{"formula": "near-interface C_O plus H in an a-HfO2/a-In3GaZn2O8 stack", "case": "0.5 Å into the a-In3GaZn2O8 from interface 1", "xc": "HSE06", "remark": "one site in one model; the defect moves or rebonds away from this site; the passivant doesn't stay bonded at the defect; not checked against measurements", "binding energy (positive if bound) relative to interstitial H 6.3 Å into the amorphous In3GaZn2O8 (Fermi level at the VBM of amorphous In3GaZn2O8) [eV]": -0.56, "binding energy (positive if bound) relative to interstitial H 6.3 Å into the amorphous In3GaZn2O8 (Fermi level at mid-gap of amorphous In3GaZn2O8) [eV]": -0.56, "binding energy (positive if bound) relative to interstitial H 6.3 Å into the amorphous In3GaZn2O8 (Fermi level at the CBM of amorphous In3GaZn2O8) [eV]": -0.56}